compound	case	functional	remark	solution energy (taking up monoclinic TaON and giving off monoclinic HfO2) [eV per Ta]
isolated slab with 6 metal-atom layers built from bulk ferroelectric Pca21 HfO$_{2}$ in the (001) orientation	polar axis c, 1×2 cell, with 2 × (OH⁻ added on the positive face and H⁺ added on the negative face), doped with 1 Ta for Hf and 1 N for O per 52 Å² cell, dopants in the middle layers	LDA on r2SCAN+rVV10 geometries	not checked against measurements	0.558